{"formula": "orthorhombic K3NpO4(OH)2", "sg": "Pccn", "xc": "harmonic phonons in HSE06 (as a correction to r2SCAN's)", "lowest HSE06 optical phonon frequency at Γ (negative if imaginary) [cm-1]": 40, "HSE06 mean phonon frequency ⟨ω⟩ [cm-1]": 508, "phonon ω_max (HSE06) [cm-1]": 3748, "zero-point vibrational energy calculated with HSE06 [meV per atom]": 94.5, "1D u_rms (Np, 0 K, HSE06) [Å]": 0.0316, "centroid of the Np partial vibrational density of states (VDOS) in HSE06 [cm-1]": 167}